Calculated properties

[MACE-MPA-0 (machine-learned potential)] Ni2CoFe2 [Imm2, No. 44]: B0 = 174 GPa
[r²SCAN+D3(BJ)-ATM] Al3AsP2 [Cmc21, No. 36]: B0 = 88 GPa
[PET-OMAD-S (machine-learned potential)] Cs2ZnCdCl3Br3 [P3m1]: B0 = 14 GPa
[DFT-r2SCAN] HfNiO3 [R-3, No. 148]: B0 = 182 GPa
[DFT-PBE] Al4Ga4N5P3 [Pm, No. 6]: B0 = 122 GPa
[PET-MAD-S 1.6+D3(BJ) (machine-learned potential)] Bi2Sb2SeS3Te2 [Pm]: B0 = 35 GPa
[MACE-MPA-0 (machine-learned potential)] CrCdTe2 [R3m, No. 160]: B0 = 33 GPa
[SevenNet-l3i5 (machine-learned potential)] Hf3ZrN4 [Pm-3m]: B0 = 258 GPa
[DFT-PBEsol] SnGe2SiO8 [Cmm2, No. 35]: B0 = 233 GPa
[MACE-MPA-0 (machine-learned potential)] LaSiGeTaO8 [I-4m2, No. 119]: B0 = 162 GPa
[PET-OMat-S (machine-learned potential)] GaAlN2 [R-3m, No. 166]: B0 = 214 GPa
[GFN1-xTB (tight binding)] Ga3AlAs3Sb [Pmm2, No. 25]: B0 = 59 GPa